K2HgO2 (space group I4/mmm); r2SCAN meta-GGA; density ρ: 4.87 g/cm^3; energy relative to competing phases: -224 meV/atom; cohesive energy (E_coh): 2.77 eV atom⁻¹
GaSeBr (space group R3m), (01-15) face; r2SCAN+rVV10 (remark: may be polar); surface energy σ: 0.59 J m⁻²
KTi6Ru6Al2Bi2 (space group Amm2); r2SCAN meta-GGA; net magnetic moment μ: 0.00 μB per atom
HfTi4N5 (space group P63/mmc); r2SCAN meta-GGA; B0: 290 GPa
ScRhTe (space group F-43m); r2SCAN meta-GGA; density ρ: 7.40 g/cm^3; energy relative to competing phases: -83 meV/atom; cohesive energy (E_coh): 5.11 eV atom⁻¹
Sr3SnSe3S (space group R3m); r2SCAN+rVV10; B0: 43 GPa
KAc2Te3 (space group P6_3/mmc), (10-10) face; r2SCAN+rVV10; WF: 2.50 eV
SnNb6O16 (space group C2/c); r2SCAN meta-GGA; volume: 12.4 Å³ per atom